| compound | symmetry | method | remark | Debye temperature from elastic wave velocities [K] |
|---|---|---|---|---|
| L12 PtPd$_3$ | - | r²SCAN | - | 252.5 |
| TiTaSr$_2$O$_6$ | #225 | SevenNet-0 (machine-learned potential) | - | 496.6 |
| zincblende SiGe | #216 | PET-OMat-S (machine-learned potential) | - | 438.9 |
| SnCsICl$_2$ | #123 | PET-OMAD-S (machine-learned potential) | - | 148.1 |
| ZnCdMg$_2$S$_4$ | #6 | MACE-MPA-0 (machine-learned potential) | - | 294.3 |
| InAl$_2$SrLiP$_4$ | #111 | PET-OMat-S (machine-learned potential) | - | 240.5 |
| AgCuMg | #74 | PET-OMat-S (machine-learned potential) | - | 271.8 |
| CdZnTe$_2$ | #115 | r²SCAN | - | 190.1 |
| BiSbSTe$_2$ | #6 | PBEsol | - | 170.9 |
| Al$_3$ScN$_4$ | #221 | PBE | - | 1048 |
| SnTiBa$_2$O$_6$ | #225 | rigid-ion Morse (force field) | - | 507.9 |
| In$_3$PAs$_2$ | #20 | PBEsol | - | 253.4 |
| AlScO$_3$ | #74 | SevenNet-l3i5 (machine-learned potential) | - | 691.2 |
| TaBi$_2$SbO$_8$ | #71 | PBE | - | 369.5 |
| TaVNb4N6 | P-62m | PET-MAD-S 1.6 (machine-learned potential) | - | 714.4 |
| SnC$_2$Si$_5$ | #38 | GFN1-xTB (tight binding) | - | 428.7 |
| KNaNiF6 | F-43m | PBE+U | - | 304.2 |
| AlScLa$_2$O$_6$ | #148 | MACE-MPA-0+D3(BJ) (machine-learned potential) | - | 521.6 |
| SnWMoTiS$_8$ | #2 | PET-MAD-S 1.6 (machine-learned potential) | - | 300.8 |
| Cd6Hg2SeSTe6 | R3m | PET-MAD-S 1.6 (machine-learned potential) | - | 153.1 |
| Sn3Si | P-4m2 | PBEsol | - | 241.5 |
| In$_2$CoTi$_5$N$_2$ | #139 | SevenNet-l3i5 (machine-learned potential) | not the ground state | 379.2 |
| SiGe$_4$C$_7$ | #8 | PET-MAD-S 1.6 (machine-learned potential) | - | 524.2 |
| HfNb3O8 | Pmmm | PET-OMat-S (machine-learned potential) | - | 547.1 |
| L12-ordered AgCu$_3$ | - | EAM (force field) | - | 323.6 |
| PbCsBrCl$_2$ perovskite | #123 | PET-OMAD-S (machine-learned potential) | - | 129.0 |
| Cd$_4$P$_6$ICl | #5 | PET-OMAD-S (machine-learned potential) | - | 255.5 |
| Nb5Te2S2 | C2/m | PET-OMat-S (machine-learned potential) | - | 350.2 |
| Cd2SeS | P-4m2 | MACE-MPA-0 (machine-learned potential) | - | 182.2 |
| Pd$_5$Fe | #8 | EAM (force field) | - | 297.1 |
| GeSi$_3$ | #12 | GFN1-xTB (tight binding) | - | 455.2 |
| Zn$_3$MgO$_4$ | #221 | r²SCAN | - | 593.4 |